Simulation summary

clean W(110) vs. amorphous HfO₂ with 6.7 OH/nm², initial uptake of MoO2Cl2 after the inhibitor acetylacetone (enol) (100 Pa; a layer with a one-molecule gap in each cell wherever it stays), precursor pressure of 10 Pa by transition-state theory on r2SCAN+rVV10 (no better than guessing on published processes) (remark: this method missed its lab check on sticking probabilities; first steps on ideal surfaces, not a film's selectivity; one patch of a glass that a learned potential made; this approach missed its lab check on selectivity; uptake on HfO2 is rough; uptake on W(110) may be too high) → log10 of the uptake rate on W(110) over that on HfO2 (250 °C) 0.0, log10 of the uptake rate on W(110) over that on HfO2 (400 °C) 0.1